Calculated properties

1. Y4PtPTe2 (P2/m): r2SCAN+rVV10 field gradient Vzz (P) 0.48 ×10²¹ V/m², field gradient's asymmetry (P) 0.60
2. InK$_{2}$CsBr$_{6}$ (R3): r2SCAN+rVV10 field gradient Vzz (Cs) 3.93 ×10²¹ V/m², field gradient's asymmetry (Cs) 0.00, quadrupole coupling size (Cs) 0.326 MHz, highest NQR line (Cs) 0.070 MHz, field gradient Vzz (In) -0.40 ×10²¹ V/m², field gradient's asymmetry (In) 0.00